Computed values

DFT (r2SCAN) gives Zr5NiPt2 [P-4m2] a density of 10.03 g/cm3, a mean nearest-neighbour (NN) spacing of 2.718 angstrom, a lattice constant a of 5.333 angstrom, a c lattice constant of 5.270 angstrom, a mean interatomic distance between platinum and its 2 nearest neighbouring atoms of 2.912 angstrom and a mean interatomic distance between nickel and its 2 nearest neighbouring atoms of 2.635 angstrom. hybrid DFT (HSE06) predicts that Tl2LaAcTe2Se2 [P2/m] has a density of 6.672 g/cm3, a mean nearest-neighbour (NN) spacing of 3.203 angstrom, a lattice constant a of 7.997 angstrom, a unit-cell edge length b of 4.599 angstrom, a c lattice constant of 8.446 angstrom and a β angle of the conventional unit cell of 107.9 °. DFT (r2SCAN) gives W4V4Hf [Imm2] a density of 13.48 g/cm3, a mean nearest-neighbour (NN) spacing of 2.618 angstrom, a lattice constant a of 3.120 angstrom, a unit-cell edge length b of 9.408 angstrom, a c lattice constant of 9.379 angstrom and a mean interatomic distance between hafnium and its 14 nearest neighbouring atoms of 2.952 angstrom. DFT-PBEsol predicts that HgCd2PbSe4 [I-42m] has a density of 6.377 g/cm3, a mean nearest-neighbour (NN) spacing of 2.688 angstrom, a lattice constant a of 6.273 angstrom, a c lattice constant of 12.55 angstrom, a mean interatomic distance between cadmium and its 4 nearest neighbouring atoms of 2.654 angstrom and a mean interatomic distance between mercury and its 4 nearest neighbouring atoms of 2.665 angstrom. DFT (r2SCAN) gives Fe2SrO6 [P-31m] a density of 4.388 g/cm3, a mean nearest-neighbour (NN) spacing of 1.915 angstrom, a lattice constant a of 4.879 angstrom, a c lattice constant of 5.420 angstrom and a mean interatomic distance between iron and its 6 nearest neighbouring atoms of 1.842 angstrom. DFT (r2SCAN) gives Pb2NaK2Cl8 [P-1] a density of 2.821 g/cm3, a mean nearest-neighbour (NN) spacing of 2.797 angstrom, a lattice constant a of 8.468 angstrom, a unit-cell edge length b of 8.528 angstrom, a mean interatomic distance between potassium and its 6 nearest neighbouring atoms of 3.121 angstrom and a mean interatomic distance between sodium and its 6 nearest neighbouring atoms of 2.869 angstrom. DFT (r2SCAN) gives ordered Zn0.5Hg0.5Se0.5Te0.5 [C2] a density of 6.824 g/cm3, a mean nearest-neighbour (NN) spacing of 2.568 angstrom, a lattice constant a of 25.01 angstrom, a unit-cell edge length b of 6.149 angstrom, a c lattice constant of 6.167 angstrom and a β angle of the conventional unit cell of 104.1 °. hybrid DFT (HSE06) predicts that Ga8N2As3PSb2 [C2] has a density of 5.596 g/cm3, a mean nearest-neighbour (NN) spacing of 2.186 angstrom, a lattice constant a of 7.772 angstrom, a unit-cell edge length b of 10.65 angstrom, a c lattice constant of 7.777 angstrom and a β angle of the conventional unit cell of 90.00 °. DFT (r2SCAN) predicts that ordered Ru8Si0.5Ge0.5 [C2/m] has a density of 11.62 g/cm3, a mean nearest-neighbour (NN) spacing of 2.605 angstrom, a lattice constant a of 8.895 angstrom, a unit-cell edge length b of 8.048 angstrom, a c lattice constant of 7.584 angstrom and a β angle of the conventional unit cell of 115.2 °. DFT (r2SCAN) gives Sn5CdTeS5 [Cm] a density of 5.185 g/cm3, a mean nearest-neighbour (NN) spacing of 2.679 angstrom, a lattice constant a of 7.095 angstrom, a unit-cell edge length b of 12.49 angstrom, a c lattice constant of 7.587 angstrom and a β angle of the conventional unit cell of 108.7 °. hybrid DFT (HSE06) gives AuYSrSe2S [Pm] a density of 6.141 g/cm3, a mean nearest-neighbour (NN) spacing of 2.741 angstrom, a lattice constant a of 8.384 angstrom, a unit-cell edge length b of 4.094 angstrom, a c lattice constant of 9.157 angstrom and a β angle of the conventional unit cell of 104.2 °. DFT (r2SCAN) predicts that Zr4Se7S [R3m] has a density of 4.998 g/cm3, a mean nearest-neighbour (NN) spacing of 2.655 angstrom, a lattice constant a of 7.619 angstrom, a c lattice constant of 18.83 angstrom, a mean interatomic distance between sulfur and its 3 nearest neighbouring atoms of 2.571 angstrom and a mean interatomic distance between selenium and its 3 nearest neighbouring atoms of 2.700 angstrom.